According to r2SCAN, Mg substituting for Cu at the (211) twin boundary in θ-CuAl2 (1.36 solute atoms per nm²) (remark: may include another fault beside the boundary; a lower, rearranged form isn't counted) has a shortest magnesium-copper distance of 2.43 Å, a shortest magnesium-aluminum distance of 2.71 Å, a net atomic charge of the Mg solute from Bader analysis of 1.55 e and an expansion normal to the boundary relative to the clean boundary of 0.08 Å.